Task: estimate the GGA-PBEsol result for tetragonal TaWMo3 [I4mm].
Answer: energy of formation -0.12 eV per atom

Task: estimate the SevenNet-l3i5 (machine-learned potential) result for monoclinic AgGaSeSO8 [Cm].
Answer: energy of formation -1.02 eV per atom

Task: estimate the vdW-DF3-opt2 result for rhombohedral BaRh2In [R-3m] (remark: doubtful: it includes the strain energy of another functional's geometry).
Answer: energy of formation -0.30 eV per atom

Q: What does r²SCAN give for tetragonal LiRaAgAs2 [I-4m2]?
A: The energy of formation is -0.76 eV per atom.